{"compound": "amorphous InGaZnO4 of low density (4.75 g/cm³)", "system": "O atom (bonded to 1 In, 2 Ga and 1 Zn; to 1 In and 2 Ga without the defect; 3.13 Å from the defect) at interstitial H (charge +1; as a hydroxyl; nearest metals Ga at 2.2 Å, Zn at 2.3 Å, Zn at 2.4 Å, In at 3.1 Å and Ga at 3.1 Å)", "method": "HSE06 on r2SCAN geometries", "remark": "such values missed their lab check; a learned potential made the glass; includes a lasting rearrangement of the glass", "quadrupole coupling C_Q of ¹⁷O [MHz]": -3.56}